Calculations on the etch step (*O)3Si(CH3) + HCl(g) → (*O)3SiCl + CH4(g) (HCl replacing CH3) on amorphous SiO2 with 4.1 Si-CH3 per nm² (at the Si that starts bonded to O at 1.62, O at 1.64, O at 1.67 and C at 1.85 Å, whose 1.85 Å bond breaks, 1.45 nm² cell) with RPBE//r2SCAN+rVV10 (remark: not checked against measurements; one patch of a glass that a learned potential made; one site of one small amorphous model) yield an initial-state adsorption energy Ead (negative for binding) of -0.04 eV.
Calculations on the etch step (*Si)2(*SiF)Si• + ClF3(g) → (*Si)2(*SiF)SiF + ClF2(g) (the dangling bond taking F from ClF3) on Si(100)(2×1)-F, one F atop each dimer atom (periodic surface cell, 1.18 nm² in area) with RPBE//r2SCAN+rVV10 (remark: not checked against measurements) yield a binding energy of the reactant on the surface before reaction (negative if bound) of 0.12 eV.